Calculated properties

According to PBEsol, the (10-10) face of ClF2Na in R-3m, #166 (7.5 Å thick film) has a computed bandgap of 1.7 eV.
According to HSE06, the (010) face of Ti2W in P21/m, #11 (11.2 Å thick film) has a computed bandgap of 0.0 eV.
According to r2SCANh, Fr4Li3NaTe4 in I-42m, #121 has a computed bandgap of 2.8 eV.
At the PBEsol level, At4Au2Zn in I-42m, #121 (remark: doubtful: the gap is so narrow that the bands may be crossed or inverted) shows a computed bandgap of 0.1 eV.
According to HISS, Ti2NiSi2 in P4/mbm has a computed bandgap of 0.0 eV.
According to HSE12s, Ag2InSr2 in C2/c, #15 has a computed bandgap of 0.0 eV.
According to evGW@r2SCAN, K2O8PbW2 in R-3m, #166 has a computed bandgap of 6.2 eV.
At the BLYP level, a (10-10) film of Mg3Y3Ir2Au (about 13 Å thick (on the ordered crystal's own axes)) shows a computed bandgap of 0.0 eV.